First-principles data

At the r2SCAN level, an In atom (bonded to 5 O at 2.02 to 2.53 Å) in low-density a-InGaZnO4 model with ρ = 5.24 g·cm⁻³ (pristine, quenched model 3) (remark: such values missed their lab check, which had only other elements; a learned potential made the glass) shows a ¹¹⁵In quadrupolar coupling constant C_Q of -391 MHz and an electric-field-gradient (EFG) asymmetry η of 0.40.
According to HSE06-D3//r2SCAN+rVV10, B2H6 on the clean, siloxane-closed (0001) surface of α-quartz SiO2 (coverage 0.70 × 10¹⁴ cm⁻², molecular state) (remark: not checked against measurements) has an adsorption energy, defined as E(adsorbate/surface) − E(surface) − E(free adsorbate) of -0.29 eV.